Calculated properties

CuNa2O2Rb (space group #139), same cell size and shape as CsNa2CuO2 / HSE06+BSE / Eb (lowest direct exciton): 1.574 eV / lowest bright exciton energy: 2.957 eV
Ca2SnS3 (space group Immm) / optB86b-vdW (remark: doubtful: the cell's symmetry or starting geometry may have kept it from a lower structure) / effective mass of electrons: 0.22 m_e
BeMg2ZnTe4 (space group P-42m) / r²SCAN+D3(BJ)-ATM / volume per atom: 29 Å3/atom
BeS2Se2Zn3 (space group #160) / DFT-PBEsol / Debye temperature from elastic constants: 345.1 K
AlOSc3 (space group #221), same cell size and shape as Sc3GaO / hybrid DFT (HSE06) / density of states N(E) averaged over approximately EF ± 0.2 eV: 0.517 states/eV per atom
I4MgV (space group #166), uniaxially strained by +2.4% along [11-20] / PBE0 (remark: doubtful: the k-points may have missed a band edge, or a crossing of bands) / calculated energy gap: 4.4 eV
LiTa2 (space group #11), pressurized to 5 GPa / DFT (LDA) / density of states N(E) averaged over approximately EF ± 0.2 eV: 0.868 states/eV per atom
S6Sn2Te (space group #162) / HSE06+D3(BJ) / E_form: -0.4 eV atom⁻¹
CsNa2RbS2 (space group #99) / hybrid DFT (HSE06) / E_form: -1.2 eV atom⁻¹
W3TiC4 (space group Pmm2) / DFT-PBEsol / density of states N(E) averaged over approximately EF ± 0.2 eV: 0.583 states/eV per atom
GaIn3P2Sb2 (space group #5), +3% equibiaxial strain in (100) / evGW@r²SCAN / calculated direct band gap: 0.572 eV
CrMo2W (space group #123) / PBEsol+DMFT / largest persistent d-electron local moment in the paramagnet: 0.185 μB / max. d-shell μ_inst: 1.943 μB / mass enhancement m*/m: 1.151